With PBEsol on r2SCAN+rVV10 geometries, we obtain for a free-standing (100) film of 8 cation layers cut from antipolar orthorhombic (Pbca) ZrO2 (indexed on a 10.1 × 5.3 × 5.1 Å cell, bare) (remark: not checked against measurements) a surface energy (mean of both faces) of 1.73 J/m², an energy relative to the bulk monoclinic (P21/c) phase of 401.4 meV per cation, an energy of the crystal that it was cut from relative to the bulk monoclinic (P21/c) phase of 41.0 meV per cation and a magnitude of the difference between its faces' vacuum levels of 0.00 eV.

Calculations on a freestanding HfO2 membrane with (111) faces and 5 cation layers, derived from the monoclinic P21/c polymorph (bare) with r2SCAN+rVV10 (remark: not checked against measurements) yield a surface energy (mean of both faces) of 1.73 J/m², an energy relative to the bulk monoclinic (P21/c) phase of 524.6 meV per cation and a magnitude of the difference between its faces' vacuum levels of 0.00 eV.